Calculated properties

vdW-DF-cx run on B2 TiRu [Pm-3m], Pb substituting for Ru, 25% Pb finished: density of states N(E) averaged over approximately E_F ± 0.4 eV = 0.890 states/eV per atom
HSEsol run on SrMg2AuGa (100) surface [I4mm], 8.9 Å film (remark: doubtful: it includes the strain energy of another functional's geometry) finished: surface energy per unit area = 0.90 J/m2
HLE16 run on ordered W0.5Mo0.5SeTe [Pmm2], I substituting for Te (next to 3 W), 1 in 8 finished: calculated largest spacing between adjacent energy levels near the Fermi level = 0.643 eV, calculated energy gap between occupied and unoccupied states = 0.000 eV
HISS run on ordered GeS0.5Te0.5 [Pmc2_1] finished: calculated E_g = 1.16 eV
r2SCAN meta-GGA run on Co3Ni2 (10-11) surface [R-3m], 6.3 Å film finished: density of states N(E) averaged over approximately E_F ± 0.2 eV = 0.962 states/eV per atom, degree of spin polarisation around E_F = -69.60 %, maximum site-projected spin moment = 2.061 μB
PET-MAD-S 1.6 (machine-learned potential) run on ordered LaPd3Sn0.5Ge0.5 [C2/m] finished: cell volume per atom = 20.9 A^3/atom
DFT (PBEsol) run on Hf3Rh2PdGaAl2 [Amm2], (010) surface, 18.6 Å film finished: surface energy per unit area = 2.40 J/m2
DFT (PBEsol) run on Fe3GaAl2 (110) surface [P4/mmm], 8.1 Å film finished: density of states N(E) averaged over approximately E_F ± 0.2 eV = 0.923 states/eV per atom, degree of spin polarisation around E_F = -55.02 %, maximum site-projected spin moment = 2.069 μB
r2SCAN+SOC run on CaLa2Si2 [P4/mbm], Ga substituting for Si, 1 in 12 finished: substitutional energy = 0.52 eV
r2SCAN meta-GGA run on C40 CrSi2 [P6222], Ir substituting for Si, 1 in 18 finished: unit cell dimension a = 4.421 Å, lattice parameter c = 6.283 Å, mean dopant–neighbour distance over the 10 closest atoms = 2.539 Å, ΔV/V (per-atom volumes) = 2.013 %
r2SCAN meta-GGA run on Pd3Te4 (10-11) surface [R-3m], 3.5 Å film finished: mean distance to the closest neighbouring atom = 2.578 Å, separation of the film's two opposite outermost atomic planes = 1.630 Å, minimum interatomic distance = 2.543 Å
r2SCAN meta-GGA run on CrPd3Cu3 [P63/m] (remark: not the ground state) finished: elastic tensor component C13 = 99.94 GPa, elastic tensor component C33 = 263.1 GPa, elastic tensor component C44 = 32.81 GPa, maximum site-projected spin moment = 3.515 μB, Poisson's ratio (Hill) = 0.365, longitudinal sound velocity v_l (polycrystalline) = 4.721 km s⁻¹
PET-OMat-S (machine-learned potential) run on CaIrRu [Imma] finished: cell volume per atom = 18.0 A^3/atom
HISS run on Bi5Se8 (001) surface [F-43m], 11.9 Å film finished: density of states N(E) averaged over approximately E_F ± 0.2 eV = 0.345 states/eV per atom
DFT (PBEsol) run on BaCrO4 (100) surface [Cmcm], 7.7 Å film finished: surface energy per unit area = 0.21 J/m2
r2SCAN meta-GGA run on Sc2FeS4 [I4_1/amd], neutral Cu at an interstitial site, 28-atom cell finished: density of states N(E) averaged over approximately E_F ± 0.4 eV = 0.209 states/eV per atom, degree of spin polarisation around E_F = -95.36 %, net spin magnetization integrated over the cell = 15 μB, maximum site-projected spin moment = 3.361 μB